First-principles data

crystal	space group	method	remark	result
CuCd₂GaTe₄	I4̄2m, tetragonal	DSH	-	computed largest energy gap near the Fermi level 1.599 eV; computed electronic gap between occupied and empty levels 1.599 eV
Ir₂Ni₈Zn	C2/m, monoclinic	PBEsol	without LO-TO splitting	ω_max(Γ) 273 1/cm
ScNiZnAl	Imm2	r2SCAN+rVV10	-	computed energy gap 0.00 eV
TiSiC₂	R3m, rhombohedral	PBEsol	-	lowest ω_opt(Γ) (< 0 if imaginary) 63.67 1/cm